Computed values

Formula, Symmetry, System, Functional, Result
MgSnS2, Pnma, neutral S vacancy, HSE06+D3, net moment change per monovacancy (ΔM_vac) 0.00 μ_B
Na2LiBa4AgTe4F4, P222, -, r²SCAN+rVV10, E_f -2.46 eV atom⁻¹